Simulation summary

r2SCAN meta-GGA predicts that Ag on In's site in bixbyite In2O3 in Ia-3 (charge +2, on the In site with 6 O at 2.18 Å, atom: Ag with 6 O at 2.04 Å, part of the defect) has a Bader charge of Ag (ground state) of 1.44 e.

PBEsol ΔSCF on r2SCAN+rVV10 geometries gives an In atom (bonded to 2 C and N, and to O of the surface) of intact adsorbed (3-dimethylaminopropyl)dimethylindium on bare amorphous InGaZnO4 (coverage 0.86 per nm²) (remark: its lab check passed, but had no case like this; one small patch, and a learned potential made the glass; partly dissociated, with a bond stretched by over 18%; at best metastable, as a reacted form is lower) a core-level In 3d5/2 binding-energy shift (relative to the substrate's own line) of 0.47 eV.